Computed values

We ran r2SCAN on Co5AuS8 (space group F-43m) and found that its elastic constant (C11) is 179 GPa, its elastic constant (C12) is 85.0 GPa and its elastic constant (C44) is 49.4 GPa.
We ran r²SCAN+U on In2TiO3 (space group Pnma) and found that its hydrostatic bulk modulus is 34.3 GPa.
When Li2VF4 (space group Imma) is calculated with r²SCAN + SOC, the orbital moments (spins along a, V) is -0.024 μB and the orbital moments (spins along c, V) is -0.023 μB.
We ran r²SCAN+rVV10 on RbPaSnS4 (space group Imma) and found that its electron density of states mass is 5.4 m_e, its effective density of conduction states at 300 K is 3.2e+20 per cm³, its distance to the next conduction band is 0.00 eV, its hole mass is 0.71 m_e, its hole density of states mass is 0.72 m_e and its effective density of valence states at 300 K is 1.5e+19 per cm³.
We ran r²SCAN+U on Tl2InUI6 (space group R3) and found that its net magnetic moment is 0.30 μB per atom.
We ran r2SCAN on BaMnN3 (space group Cmcm) and found that its density is 5.18 g/cm³.
We ran r2SCAN on Sc2TiAl (space group P4/mmm) and found that its volume is 20.3 Å³ per atom.
We ran HSE06 on AgPuTeSe (space group C2/m) and found that its calculated least direct gap is 1.94 eV.
When RbScPuBr6 (space group P-31c) is calculated with HSE06, the calculated band gap is 0.80 eV.
We ran r²SCAN+rVV10 on Rb2CeSc2S6 (space group C2/m) and found that its volume is 27.2 Å³ per atom.
When RaCoTeO6 (space group C2) is calculated with HSE06, the sizes of the largest moments within atomic spheres (Co) is 0.96 μB.
We ran r2SCAN on Mn4Rh8Ga3Ge (space group R-3m) and found that its plasma frequency is 3.86 eV, its rms Fermi velocity is 5.82 ×10⁵ m/s, its resistivity times mean free path is 20.5 ×10⁻¹⁶ Ω m², its lowest plasma frequency is 3.86 eV, its highest plasma frequency is 3.88 eV and its resistivity times mean free path along best axis is 20.1 ×10⁻¹⁶ Ω m².
When CsBi3S5 (space group Pnma) is calculated with r²SCAN+rVV10 shifted to the HSE06 gap, the refractive index at long wavelengths is 3.03, the electronic permittivity is 9.19, the refractive index at 589 nm is 3.57, the birefringence at long wavelengths is 0.136, the birefringence at 589 nm is 0.108 and the onset of direct absorption at 1 per μm is 2.20 eV.
When AgClF2 (space group P-1) is calculated with r²SCAN+rVV10 shifted to the HSE06 gap, the refractive index at 589 nm (at 20° from c) is 2.80, the refractive index at 589 nm (at 31° from a) is 1.67 and the refractive index at 589 nm (nearly perpendicular to the ac plane) is 3.05.
We ran r2SCAN on HfMn4Ge6 (space group Fmm2) and found that its mean Bader charge (Hf) is 1.60 e, its mean Bader charge (Mn) is 0.11 e and its mean Bader charge (Ge) is -0.34 e.
We ran r²SCAN+U shifted to the HSE06 gap on Sr8Mg3FeMo4O24 (space group C2/m) and found that its calculated onset above band gap is 0.18 eV, its onset of direct absorption at 10 per μm is 1.36 eV, its direct absorption at 589 nm is 0.19 per μm and its efficiency of an ideal solar cell 0.5 μm thick by direct absorption is 18.8 %.
We ran r2SCAN on KBi(IO3)3(OH) (space group P-1) and found that its calculated least direct gap with spin-orbit coupling is 3.32 eV.
We ran r2SCAN on Sc6Ag5Zn (space group Cmmm) and found that its states at the Fermi level is 0.67 per eV per atom.
When Sr2PtCuGa4 (space group Amm2) is calculated with r2SCAN, the volume is 21.3 Å³ per atom.
When HgNiO2 (space group R-3m) is calculated with r²SCAN+U, the electron density of states mass is 0.62 m_e, the effective density of conduction states at 300 K is 1.2e+19 per cm³, the distance to the next conduction band of its spin is 0.22 eV, the hole mass is 2.6 m_e, the hole density of states mass is 3.9 m_e and the effective density of valence states at 300 K is 2e+20 per cm³.
We ran r2SCAN on Pr5Ni6In11 (space group Cmmm) and found that its mean Bader charge (Pr) is 1.40 e, its mean Bader charge (Ni) is -0.70 e and its mean Bader charge (In) is -0.26 e.
When Cs3Pu2O7 (space group I4/mmm) is calculated with r2SCAN, the formation energy is -2.50 eV per atom.
When V(CO3)2 (vanadium(IV) carbonate) (space group I-42d) is calculated with HSE06, the calculated least direct gap is 2.34 eV.
When CaCeCu2Ge2 (space group P-3m1) is calculated with r2SCAN, the nearest neighbours (Cu–Ge) is 2.45 Å, the nearest neighbours (Ce–Ge) is 3.06 Å and the nearest neighbours (Ca–Cu) is 3.13 Å.